Computed values

With r2SCAN, we obtain for Ca2PF in Pmmn, No. 59 a V/N of 21.2 Å³/atom.
Calculations on Pb7Tl2Ca3H4 in P4/mmm, No. 123 with r2SCAN+rVV10 yield a V/N of 23.8 Å³/atom.
With r2SCAN, we obtain for Rb2CdF4 in I4/mmm a V/N of 19.3 Å³/atom.
With r2SCAN+rVV10, we obtain for La2ZnAs4 in P-4m2 a V/N of 23.6 Å³/atom.
Calculations on BiYS2I2 in Pmm2, No. 25 with r2SCAN+D4 yield a V/N of 35.5 Å³/atom.
Calculations on Cu2NaSe2 in P4_2/m, No. 84 with r2SCAN+rVV10 yield a V/N of 21.2 Å³/atom.
With r2SCAN+rVV10, we obtain for InNaTeSe in Fmmm, No. 69 a V/N of 28.1 Å³/atom.
Calculations on WPaAlO7 in R3m, No. 160 with r2SCAN yield a V/N of 22.5 Å³/atom.
Calculations on AuPd2K3H7 in P2/m, No. 10 with r2SCAN+rVV10 yield a V/N of 13.9 Å³/atom.
With r2SCAN, we obtain for InHgAg5Pd in P4/mmm, No. 123 a V/N of 17.8 Å³/atom.
With r2SCAN, we obtain for SrTlPOS3 in Pnma, No. 62 a V/N of 26.5 Å³/atom.
Calculations on InBePO4 in Pna2_1, No. 33 with r2SCAN+rVV10 yield a V/N of 12.5 Å³/atom.